When orthorhombic Pb₄GaTaO₈ [Cmmm] is calculated with MACE-MPA-0 (machine-learned potential), the frequency of the lowest Γ-point optical mode (negative values denote imaginary frequencies) is -110.8 cm-1. We ran rVV10 on tetragonal xenon(IV) fluoride [I4/m] (at 8 GPa) and found that its frequency of the lowest Γ-point optical mode (negative values denote imaginary frequencies) is 183.0 cm-1.